At the HSE06 on r2SCAN geometries level, an O atom (bonded to 1 In and 2 Ga; 3.11 Å from the defect) at an O vacancy (charge 0; the missing O was bonded to 1 In and 2 Ga; nearest metals Ga at 1.3 Å, Ga at 1.7 Å, In at 2.5 Å, Ga at 3.1 Å and Ga at 3.4 Å) in non-crystalline In–Ga–Zn oxide with [In]:[Ga]:[Zn] = 1:4:1 (remark: such values missed their lab check; a learned potential made the glass) shows a ¹⁷O C_Q of 6.26 MHz. At the r2SCAN+SOC level, α-pentatantalum trisilicide in #140 (r2SCAN-relaxed structure) shows a Fermi velocity averaged over the Fermi surface of 4.86 ×10⁵ m/s. According to scalar-relativistic Hartree-Fock, an isolated neutral Ti–Pt atom pair (lowest electronic state found, relative to the separated-atom limit) (remark: not checked against measurements; lacks spin-orbit coupling, which matters here) has a pair interaction energy at an interatomic distance of 1.6 Å of 8.045 eV, a pair interaction energy at an interatomic distance of 1.8 Å of 2.758 eV and a pair interaction energy at an interatomic distance of 2 Å of 0.782 eV. According to DFT (r2SCAN), a silicon interstitial in α-quartz silica (lowest formation energy configuration for each q) (remark: a doubtful state; depends on the cell's size; not checked against measurements) has a relaxation volume for q = +4, EF at the VBM of 4.0 Å3, a relaxation volume in charge state +4 with the Fermi level at the conduction band minimum of 63.7 Å3, a ∂E^f/∂ε_biax, (001) plane, tensile ε > 0, q = +4, EF = VBM of -10 meV/%, a dE_f/dε for uniaxial stress ∥ [100] (ε > 0 in tension, q = +4, EF = E_VBM, min. over orientations) of -30 meV/% and a strain coefficient of the formation energy (tension positive) for uniaxial loading along [100] with free lateral relaxation, most positive over orientations, charge +4, Fermi level at EV of 41 meV/%. At the r2SCAN-D4//ωB97X-D3(BJ) level, the gas-phase dissociative ionization e⁻ + AlMe(OMe)2 → AlMe(OMe)⁺ + OCH3 + 2 e⁻ (remark: not checked against measurements) shows a thermochemical threshold at 0 K of 11.15 eV. According to transition-state theory with Eckart tunneling on ωB97M-V//ωB97X-D3(BJ) (ωB97X-V for some structures), the gas-phase reaction Ru(cymene) + Si(NH2)4 → RuH(NHSi(NH2)3)(cymene) (second reactant: a molecular model of an amino group; surface modeled: silicon nitride; cymene: p-cymene) (remark: not checked against measurements; another of the model's groups binds in the highest saddle, which may lie too low; needs a change of spin, so may be far slower; overstated, as the saddle lies below the reactants) has a log10 of the fraction of collisions leading to reaction at 100 °C (singlet path, high-pressure limit) of 0.0, a log10 of the fraction of collisions leading to reaction at 200 °C (singlet path, high-pressure limit) of 0.0, a log10 of the fraction of collisions leading to reaction at 300 °C (singlet path, high-pressure limit) of -0.4 and a log10 of the fraction of collisions leading to reaction at 400 °C (singlet path, high-pressure limit) of -1.3. According to DFT-PBEsol, the band of the C-H stretch of CH bonded to two C (4 modes per cell) at the reacting site after the step aniline → NHPh* + H* (aniline dissociates at a bond to H) on Cu(111) (clean) (cell area 0.9 nm²) (remark: not checked against measurements; the product may have lower forms) has a surface-normal component of the infrared intensity per cell of 1.0 km/mol. According to transition-state theory on optB88-vdW//r2SCAN+rVV10, the reaction BuNH2 → C4H10N* + H* (by N-H scission, opening one of the surface's Si-N bonds; BuNH2 = butylamine) on amorphous Si3N4 with 4.3 NH2 and 4.3 NH per nm² (1.16 nm² cell, gas at 10 Pa) (remark: r2SCAN+rVV10 missed its lab check on sticking probabilities; its edge-sharing tetrahedra may be unusually reactive; one patch of a glass that a learned potential made; the product can fall back, so it assumes a further step that takes 1 s; the slab has a lower form; with estimated vibrations) has a log10 of the net rate per site in s⁻¹ at 150 °C, ignoring competing reactions of -9.0, a log10 of the net rate per site in s⁻¹ at 250 °C, ignoring competing reactions of -8.5, a log10 of the net rate per site in s⁻¹ at 350 °C, ignoring competing reactions of -9.4 and a log10 of the net rate per site in s⁻¹ at 450 °C, ignoring competing reactions of -10.1. According to optB88-vdW on rev-vdW-DF2 geometries, an ordered monolayer of the thiol C10H5F17S (R-SH → RS* + H*, R = 1H,1H,2H,2H-perfluorodecyl, H* on a surface anion) on bare monoclinic HfO2(001) (2.53 molecules per nm², 2 per cell) (remark: not checked against measurements) has a reaction energy per molecule relative to the uncoated surface and gas-phase molecules (negative = favorable) of -2.73 eV. According to RPBE on rescaled r2SCAN geometries, a freestanding (110) thin film (t = 1.87 nm) of Ta (tantalum) in #229 (number of atomic layers N = 8) has a DOS at EF of 1.34 states/(eV atom). According to r2SCAN+rVV10, the reaction Ge2H6(g) → GeH3* + GeH3* (dissociative adsorption; the two halves go to facing atoms of two dimer rows) at whichever two nearby dimer atoms give the lowest path (bare Si and bare Si) on clean Si(001)-2×1, calculated in a cell of four dimers (1.18 nm² cell) has a distance between Ge and Si at the transition state, the shorter of two bonds the reaction forms of 2.81 Å, a TS bond distance Ge-Si, longer of the two bonds formed in the reaction of 3.09 Å, a transition-state interatomic distance of the Ge–Ge bond broken in the reaction of 2.58 Å and a lower limit of the transition-state imaginary frequency of 114 cm⁻¹. At the r2SCAN+rVV10//rev-vdW-DF2 level, SiH(CH₃)₃ adsorbed on F-precovered Ir(111) with 11.6 F atoms per nm² (surface cell area 1.03 nm²) (remark: the same calculation in rev-vdW-DF2 missed its lab check on clean surfaces; an adsorbed state may be short-lived) shows an adsorbate binding energy (negative = attractive) of -2.63 eV. At the DFT (r2SCAN) level, an O atom (bonded to 1 In and 3 Ga; 3.21 Å from the defect) at an O vacancy holding one H (charge +1; as H on metal; the missing O was bonded to 2 Ga and 1 Zn; nearest metals Ga at 1.8 Å, Zn at 2.0 Å, Ga at 2.8 Å, Zn at 3.2 Å and In at 3.3 Å) in amorphous InGaZnO₄ (remark: such values missed their lab check; a learned potential made the glass) shows a ¹⁷O C_Q of -3.59 MHz and a quadrupolar asymmetry of 0.88. At the RPBE//r2SCAN+rVV10 level, the etch step *Al + *NH2 + HF(g) + HF(g) → *Al-F + HF(g) + NH3(g) (HF turning NH2 into NH3, with a second HF as the proton's relay) on AlN(101̄0) facet whose top Al atoms each carry one NH₂ and whose top N atoms each carry one H (0.93 nm² surface cell) (remark: not checked against measurements; a higher saddle may lie on the way; the saddle covers only a later part of the step; the saddle covers only part of the step) shows an Ea,rev (from adsorbed products) of 0.05 eV. At the rev-vdW-DF2 level, Zn(Me-amd) adsorbed on Ni(111) (Me-amd: N,N'-dimethylacetamidinate) (remark: some starts fell apart, so it may be short-lived) shows a minimum adsorbate–surface Zn–Ni distance of 2.37 Å, a minimum adsorbate–surface N–Ni distance of 1.97 Å, a Zn–N bond length in the adsorbate of 1.92 Å, a longest C-N bond length in the adsorbate of 1.47 Å and a r(C–C) within the adsorbate of 1.51 Å. At the r2SCAN+rVV10 level, N2O adsorbed on bare Ge(100), with buckled dimers (p(2×2)) (coverage 0.78 per nm², intact) (remark: at best metastable, as a reacted form is lower in r2SCAN+rVV10) shows a nearest nonbonded approach of adsorbate N to surface Ge of 2.94 Å, a largest change in N–O bond distance upon adsorption of -0.003 Å and a largest adsorption-induced change in N-N bond length of 0.002 Å. According to optB86b-vdW on r2SCAN geometries, germanium at an interstitial site in TaSi₂ (tantalum disilicide) in #180 (remark: not checked against measurements; it pushes an atom of Si off its site) has a dissolution energy of Ge, referenced to bulk Ge of 4.50 eV. At the r2SCAN+rVV10 on rev-vdW-DF2 geometries level, an ordered monolayer of the thiol C2H6S (R-SH → RS* + H*, R = ethyl, H* on a surface anion) on bare α-Al2O3(0001) (5.11 molecules per nm², 1 per cell) (remark: not checked against measurements) shows a reaction energy per molecule relative to the uncoated surface and gas-phase molecules (negative = favorable) of -1.62 eV. According to LAK on r2SCAN geometries, c-Ge (Fd-3m) at a substitutional Al doping level of 8.1×10²⁰ cm⁻³ (atomic fraction 1.85%) (periodically doped with neutral impurities, r2SCAN cell parameters from before doping, excluding SOC, CB edge read at the L point) (remark: not checked against measurements) has a free holes per dopant of 1. According to LDA on r2SCAN+rVV10 geometries, a wurtzite-structured GaN(0001) thin film with tungsten-terminated WN(0001) top and bottom electrodes shorted together (8 cation planes thick, NiAs-type WN strained to fit the film, single domain) (remark: not checked against measurements; an interface reacted; carriers spilled into the film in r2SCAN+rVV10, so barriers and fields reflect a pinned band edge, not the interface) has an internal electric field along the film normal (positive along the polarization) of 2.9 MV/cm. At the hybrid DFT (HSE06) level, a complex of an arsenic dopant on a nitrogen site and hydrogen at an interstitial site in GaN (gallium nitride) (lowest formation energy configuration for each q) (remark: not checked against measurements) shows a relaxation volume for q = -1, EF at the VBM of 21.2 Å3, a relaxation volume in charge state -1 with the Fermi level at the conduction band minimum of 15.1 Å3, a ∂E^f/∂ε_biax, (001) plane, tensile ε > 0, q = -1, EF = VBM of -340 meV/%, a dE_f/dε for uniaxial stress ∥ [100] (ε > 0 in tension, q = -1, EF = E_VBM, min. over orientations) of -116 meV/% and a strain coefficient of the formation energy (tension positive) for uniaxial loading along [100] with free lateral relaxation, most positive over orientations, charge -1, Fermi level at EV of -115 meV/%. At the RPBE on rescaled rev-vdW-DF2 geometries level, W in place of one Rh atom 4.5 Å below the stepped Rh(211) surface (remark: the same calculation in rev-vdW-DF2 missed its lab check on pure metals) shows a ΔE_sub (W from W(s), Rh to Rh(s)) of -0.88 eV. At the r2SCAN+rVV10 level, wurtzite AlN with Zn on 16.7% of the cation sites and Zr on 16.7% of the cation sites ((0001) film at +3% biaxial strain, one quasi-random Al32Zn8Zr8N48 cell, single domain) (remark: not checked against measurements) shows a piezoelectric tensor element e33 of 2.92 C/m2, a piezoelectric tensor element e31 of -0.47 C/m2, a piezoelectric tensor element e15 of -0.12 C/m2 and an e31,f of -2.12 C/m2. According to LAK with a full core hole on r2SCAN geometries, an O atom (neighbours Ga at 1.82 Å (which has 4 O), In at 2.06 Å (5 O), In at 2.15 Å (5 O)) in amorphous In-Ga-Zn oxide (In:Ga:Zn = 4:2:3) (defect-free, quenched sample 4, 1 eV broadening, energy scale calibrated to ZnO's measured peak) (remark: not checked against measurements; a learned potential made the glass) has an O K-edge absorption intensity at the top of peak 1 of 5 (as a cross section) of 0.84 Mb, a cross section at the 2nd of 5 maxima in the O K-edge NEXAFS of 0.70 Mb, an oxygen K-edge X-ray absorption cross section at peak 3 of 5 of 0.70 Mb, an O K-edge XAS peak cross-section (peak 4 of 5) of 0.56 Mb and an O K-edge XAS peak cross-section (peak 5 of 5) of 0.40 Mb. According to PBEsol (partly with r2SCAN force constants) + T-matrix and Boltzmann transport, an arsenic dopant on a zinc site in ZnO (zinc oxide) (charge state +1, free-carrier scattering neglected, directionally averaged) (remark: the same calculation in r2SCAN missed its lab check on dopants that give free carriers; the defect's scattering is probably a little low; rough, as an atom is too loosely held to be harmonic; rough, as it relaxed to another structure than r2SCAN's; that move may be an artifact of one k-point) has a lattice contribution to the thermal conductivity at 300 K with 1 × 10¹⁷ defects per cm³ of 46.1 W m-1 K-1, a phonon thermal conductivity at 300 K and a defect density of 1 × 10¹⁸ cm⁻³ of 43.9 W m-1 K-1, a kL (300 K, defect conc. 1e19 cm⁻³) of 35.2 W m-1 K-1, a lattice thermal conductivity κL (300 K, 1e20 defects/cm³) of 17.7 W m-1 K-1 and a lattice part of the thermal conductivity at 300 K with 1 × 10²¹ defects per cm³ of 4.47 W m-1 K-1. According to HSE06 on r2SCAN+rVV10 geometries, a Janus MoSSe monolayer (S-Mo-Se, Se facing up) on a single WSe₂ layer in AbA CbC registry (site order bottom to top, uppercase = anion, coherently strained layers) (remark: not checked against measurements) has a calculated band gap of 0.94 eV. At the DFT (r2SCAN) level, Zr-substituted polar orthorhombic HfO₂ (50% of cation sites) with plane-by-plane dopant filling of adjacent cation planes normal to the Pca2_1 c axis (mechanically free, Hf₁₆Zr₁₆O₆₄ cell, lowest of the unconstrained pathways found for reversing the polarization of 32 formula units) (remark: not checked against measurements) shows a transition-state energy for polarization switching, relative to the initial polar state of 61.4 meV per formula unit. At the ωB97M-V//ωB97X-D3(BJ) level, gaseous IrO2(OH)2 (name: dihydroxodioxoiridium) (remark: not checked against measurements; the double hybrid and the other functionals disagree; spin-contaminated) shows a VDE of the anion of 5.20 eV. At the scalar-relativistic r2SCAN level, an isolated neutral As–Bi atom pair (lowest electronic state found, relative to the separated-atom limit) (remark: not checked against measurements) shows a pair interaction energy at an interatomic distance of 0.35 Å of 9426.4 eV, a pair interaction energy at an interatomic distance of 0.4 Å of 6519.2 eV, a pair interaction energy at an interatomic distance of 0.45 Å of 4607.9 eV, a pair interaction energy at an interatomic distance of 0.5 Å of 3287.7 eV, a pair interaction energy at an interatomic distance of 0.6 Å of 1764.5 eV and a pair interaction energy at an interatomic distance of 0.7 Å of 1023.9 eV. At the DFT (r2SCAN) level, a copper dopant on a tellurium site in α-tellurium dioxide in #92 (remark: this charge state isn't settled) shows a r_min(Cu–O), charge state q = +2 of 1.87 Å, a magnitude of the Cu displacement from its lattice site for defect charge +2 of 0.59 Å, a r_min(Cu–O), charge state q = -1 of 1.85 Å, a magnitude of the Cu displacement from its lattice site for defect charge -1 of 0.62 Å, a r_min(Cu–O), charge state q = -2 of 1.89 Å and a magnitude of the Cu displacement from its lattice site for defect charge -2 of 0.58 Å. According to hybrid DFT (HSE06), nitrogen vacancy near the Si₃N₄/Si(111) interface (distance to interface 2 = 2.2 Å, in a-Si₃N₄, Si coordination number 3) (remark: one site in one model; one charge is only metastable; this method missed its lab check) has a trap energy ET − EV for the 0/-1 transition, referenced to the Si valence band of -0.42 eV, a separation of the Si conduction-band bottom from the 0/-1 charge-state transition level, E_CBM − ε of 1.54 eV, a 0/-1 CTL referenced to the VBM of amorphous Si₃N₄ of 0.91 eV and a CTL (0/-1) depth below the a-Si₃N₄ CBM of 3.54 eV. At the DFT (r2SCAN) level, a Zn atom (bonded to 4 O; 2.56 Å from the defect) at interstitial H (charge -1; as a hydroxyl; nearest metals Zn at 2.5 Å, Zn at 2.6 Å, In at 2.6 Å, In at 2.8 Å and Ga at 2.8 Å) in non-crystalline In–Ga–Zn oxide with [In]:[Ga]:[Zn] = 2:1:1 (remark: such values missed their lab check; a learned potential made the glass; metals trap two of the electrons, and in HSE06 such forms are almost never as stable as charge +1; includes a lasting rearrangement of the glass; the sign means little, as η is near 1) shows a nuclear quadrupole coupling constant C_Q of ⁶⁷Zn of -9.5 MHz and a quadrupolar asymmetry of 0.97.